First-principles data

According to r2SCAN, orthorhombic PbCu₃O₂Se₂ (space group Fmm2, No. 42) has a formation energy per atom of -0.4 eV/atom.
At the SevenNet-0 (machine-learned potential) level, PbSnHgSe3 (space group P21/m) shows a formation energy per atom of -0.3 eV/atom.